DFT results

## atomic O adsorbed on Si-terminated TaSi2(10-12) precovered with 11.8 O per nm², 1.53 nm² cell
rev-vdW-DF2 results
remark: this method missed its lab check on clean surfaces; the surface itself rearranges; the layer rearranges into a lower form than its reference; the layer has a lower arrangement that the search missed
E_f (vs. H2O(g), H2(g)): -1.71 eV
weakening of adsorption relative to the clean surface (positive if weaker): -0.23 eV

## gas-phase dissociative electron attachment e⁻ + LaCl3(NMe3) → LaCl3⁻ + NMe3
B2GP-PLYP-D3(BJ)//ωB97X-D3(BJ) results
remark: not checked against measurements
thermochemical threshold E_th(0 K): 0.19 eV